Within r2SCAN meta-GGA, alpha-CeS₂ is found to have a states at the Fermi level per eV per atom of its element (Ce 5d) of 0.002, a states at the Fermi level per eV per atom of its element (Ce 4f) of 0.082 and a states at the Fermi level per eV per atom of its element (S 3p) of 0.001. Hf₂ZrCu₄Ge₄ (hafnium zirconium copper germanide) (No. 71) was studied in r2SCAN meta-GGA, where its states at the Fermi level per eV per atom of its element (Hf 5d) equals 0.98, its states at the Fermi level per eV per atom of its element (Zr 4d) equals 1.06, its states at the Fermi level per eV per atom of its element (Cu 3d) equals 0.094, its states at the Fermi level per eV per atom of its element (Ge 4s) equals 0.018 and its states at the Fermi level per eV per atom of its element (Ge 4p) equals 0.14.